r²SCAN gives Hf4AlP (I422) a mean Bader charge (Hf) of 0.73 e, a mean Bader charge (Al) of -0.75 e and a mean Bader charge (P) of -2.17 e. r²SCAN+rVV10 predicts that Rb3BiS3 (P213, No. 198) has a mean Bader charge (Rb) of 0.80 e, a mean Bader charge (Bi) of 1.04 e and a mean Bader charge (S) of -1.15 e. r²SCAN gives CaIr6In6 (Immm) a mean Bader charge (Ca) of 1.40 e, a mean Bader charge (Ir) of -0.85 e and a mean Bader charge (In) of 0.61 e. r²SCAN+rVV10 gives C15H15NO4 (P-1) a mean Bader charge (C) of 0.30 e, a mean Bader charge (H) of 0.10 e, a mean Bader charge (O) of -1.18 e and a mean Bader charge (N) of -1.31 e. r²SCAN gives Nb14RhPd (Cmmm) a mean Bader charge (Nb) of 0.19 e, a mean Bader charge (Rh) of -1.41 e and a mean Bader charge (Pd) of -1.28 e. r²SCAN predicts that WCrRuPt (Pmmm) has a mean Bader charge (W) of 0.77 e, a mean Bader charge (Cr) of 0.85 e, a mean Bader charge (Ru) of -0.41 e and a mean Bader charge (Pt) of -1.20 e. r²SCAN predicts that Sr3PtGe3 (C2/m) has a mean Bader charge (Sr) of 1.34 e, a mean Bader charge (Pt) of -1.33 e and a mean Bader charge (Ge) of -0.89 e. r²SCAN predicts that Ta2Nb2Ru (I4/mmm) has a mean Bader charge (Ta) of 0.53 e, a mean Bader charge (Nb) of 0.11 e and a mean Bader charge (Ru) of -1.28 e. r²SCAN predicts that Sc2Zn3Al (Fmmm, No. 69) has a mean Bader charge (Sc) of 1.46 e, a mean Bader charge (Zn) of -1.02 e and a mean Bader charge (Al) of 0.14 e. r²SCAN gives Ti4O3N (Pm-3m) a mean Bader charge (Ti) of 1.65 e, a mean Bader charge (O) of -1.54 e and a mean Bader charge (N) of -1.97 e. r²SCAN gives BaGa4Sn12 (Im-3, No. 204) a mean Bader charge (Ba) of 1.32 e, a mean Bader charge (Ga) of -0.18 e and a mean Bader charge (Sn) of -0.05 e. r²SCAN gives La6Si11 (P21/c, No. 14) a mean Bader charge (La) of 1.42 e and a mean Bader charge (Si) of -0.78 e.